DFT results

* CaMn(SeO4)2 in I-4m2: r²SCAN+U in-plane (ab) electron effective mass 0.55 m0, effective mass of electrons along the crystallographic c axis 0.43 m0
* C15H14CoN2O4 in P-1: r²SCAN+rVV10 conduction-band effective mass at 3° from [101] 1.2 m0, conduction-band effective mass at 12° from [101̄] 9.2 m0, electron effective mass m* along a direction tilted 12° from the reciprocal axis b* 47 m0
* orthorhombic CsTl₂HCl₄ in Fmm2, #42: r²SCAN+rVV10 effective mass of electrons along the crystallographic c axis 0.23 m0, electron effective mass along a 0.34 m0, effective electron mass in the b direction 8.2 m0
* monoclinic K₃NaCu₂P₂ in Pm, #6: DFT (r2SCAN) effective electron mass in the b direction 0.18 m0, conduction-band effective mass at 10° from [101̄] 0.80 m0, conduction-band effective mass at 12° from [101] 1.1 m0
* triclinic C₁₇H₂₀F₂N₄O₃S in P1, #1: r²SCAN+rVV10 me* at 3° from b 3.5 m0, effective mass of electrons at an angle of 4° to the normal of the (100) plane 6.1 m0
* NaSn(CO3)(PO4) in P21/m: DFT (r2SCAN) effective electron mass in the b direction 0.52 m0, conduction-band effective mass at 7° from [101] 0.82 m0, effective mass of electrons at an angle of 21° to the normal of the (100) plane 0.86 m0
* orthorhombic NbVO₄ in Cmm2, #35: r²SCAN+U effective electron mass in the b direction 0.58 m0, effective mass of electrons along the crystallographic c axis 0.89 m0, electron effective mass along a 6.2 m0
* rhombohedral SrAm₂(PO₄)₂ in R3̄m, #166: DFT (r2SCAN) in-plane (ab) electron effective mass 0.37 m0, effective mass of electrons along the crystallographic c axis 0.48 m0